Calculated properties

compound, case, theory, remark, shortest bond length C-H [Å], longest bond length C-H [Å], height above the adsorbate-free surface's top heavy atom [Å]
a-SiO₂ with OH coverage of 4.1 nm⁻², "C atom (in C4H8O; bonded to 2 H and 2 C; C-C 1.51 to 1.52 Å) of reacted butanal (inserted into a surface Si-O bond), adsorbate coverage of 0.69 per nm²", r2SCAN+rVV10, "one small patch, and a learned potential made the glass; the surface is metastable, as it has a lower form; other products may be lower", 1.09, 1.10, 0.3